DFT results

Crystal, Space group, Case, Theory, Result
In4PAs3, I-42m, -, PET-OMat-S (machine-learned potential), Hill shear modulus 27.56 GPa; modulus of elasticity (Hill average) 69.91 GPa; single-crystal elastic constant C11 74.60 GPa; single-crystal elastic constant C12 38.12 GPa; single-crystal elastic constant C13 38.14 GPa; single-crystal elastic constant C33 74.56 GPa
hexagonal Be3PbO4, P-62c, -, GGA-PBE, Hill shear modulus 66.05 GPa; modulus of elasticity (Hill average) 170.9 GPa; single-crystal elastic constant C11 258.3 GPa; single-crystal elastic constant C12 115.2 GPa; single-crystal elastic constant C13 61.08 GPa
orthorhombic AlOI (aluminum oxide iodide), Pmmn, -, PET-OMAD-S+D3(BJ) (machine-learned potential), Hill shear modulus 30.80 GPa; modulus of elasticity (Hill average) 77.42 GPa; Poisson's ratio (Voigt–Reuss–Hill average) 0.257
tetragonal SrPbGe2O6, P4/mmm, in the unit cell of BaSrGe2O6, SevenNet-0 (machine-learned potential), Hill shear modulus 85.20 GPa; modulus of elasticity (Hill average) 210.6 GPa; single-crystal elastic constant C11 213.1 GPa; single-crystal elastic constant C12 92.95 GPa; single-crystal elastic constant C13 93.07 GPa; single-crystal elastic constant C33 211.4 GPa
B2 HfRu, Pm-3m, -, MACE-MPA-0 (machine-learned potential), Hill shear modulus 88.25 GPa; modulus of elasticity (Hill average) 230.2 GPa; single-crystal elastic constant C11 344.6 GPa; single-crystal elastic constant C12 121.7 GPa; single-crystal elastic constant C44 75.45 GPa; Poisson's ratio (Voigt–Reuss–Hill average) 0.304
cubic rubidium germanium tribromide, Pm-3m, -, PET-OMat-S (machine-learned potential), Hill shear modulus 10.86 GPa; modulus of elasticity (Hill average) 28.18 GPa; single-crystal elastic constant C11 48.89 GPa; single-crystal elastic constant C12 10.42 GPa; single-crystal elastic constant C44 7.26 GPa; Poisson's ratio (Voigt–Reuss–Hill average) 0.298
cubic CsPbI3 (caesium lead triiodide), Pm-3m, at 2 GPa, PET-MAD-S 1.6+D3(BJ) (machine-learned potential), Hill shear modulus 9.60 GPa; modulus of elasticity (Hill average) 25.61 GPa; single-crystal elastic constant C11 61.23 GPa; single-crystal elastic constant C12 7.76 GPa; single-crystal elastic constant C44 4.03 GPa; Poisson's ratio (Voigt–Reuss–Hill average) 0.333
NaSrIn3P4, P-43m, -, MACE-MPA-0 (machine-learned potential), Hill shear modulus 10.40 GPa; modulus of elasticity (Hill average) 29.06 GPa; single-crystal elastic constant C11 62.85 GPa; single-crystal elastic constant C12 38.95 GPa; single-crystal elastic constant C44 9.49 GPa; Poisson's ratio (Voigt–Reuss–Hill average) 0.397